{"compound": "Sr3ScTa2O9", "space_group": "P-3m1", "system": "K substituting for Sr (site 2 of 2), 1 in 6", "method": "r2SCAN+SOC", "remark": "doubtful: it includes the strain energy of another functional's geometry", "substitution energy [eV]": 0.6}
{"compound": "scandium thallium telluride ScTlTe2", "space_group": "R-3m", "system": "Sb_Te center, 1 out of 14", "method": "DFT-r2SCAN", "substitution energy [eV]": 1.5}
{"compound": "Bi2SbSe3", "space_group": "P-3m1", "system": "As_Bi center (site 2 of 2), 1 out of 12", "method": "HSE06+D3(BJ)", "substitution energy [eV]": 0.9}
{"compound": "titanium vanadium chromium carbide Ti3V2CrC6", "space_group": "C2/m", "system": "Hf_Ti center (site 1 of 2), 1 out of 6", "method": "DFT-HSE06", "remark": "doubtful: the cell isn't fully relaxed", "substitution energy [eV]": -1.3}